First-principles data

When the (0001) face of merenskyite (PdTe2) is calculated with RPBE, the E_ads(H) from RPBE is 0.57 eV, the E_ads(S) from RPBE is 0.57 eV and the RPBE adsorption energy of H relative to that of S is 0.00 eV. We ran RPBE on the (11-21) face of hexagonal titanium rhenium silicide TiReSi (P-62m) and found that its E_ads(H) from RPBE is -1.011 eV.